With DD-PBE0 on HSE06 geometries, we obtain for substitutional Ni on the Mg site in periclase (magnesium monoxide) (charge 0, spin 1, about Oh symmetry, nucleus: Mg with 6 O at 2.10 Å, 4.21 Å from the atom with the most spin, mean of 6 alike) (remark: the isotropic part lacks core polarization) a ²⁵Mg Fermi contact term a_iso of -0.75 MHz and a b(²⁵Mg) = (A∥ − a)/2 of -0.13 MHz.
Calculations on substitutional Mg on the Si site in beta-carborundum (3C polytype, charge +1, spin 3/2, about Td symmetry, nucleus: Mg with 4 C at 2.13 Å, part of the defect, 2.13 Å from the atom with the most spin) with PBEsol on HSE06 geometries (remark: the isotropic part lacks core polarization) yield a ²⁵Mg Fermi contact term a_iso of 3.25 MHz and a b(²⁵Mg) = (A∥ − a)/2 of 0.00 MHz.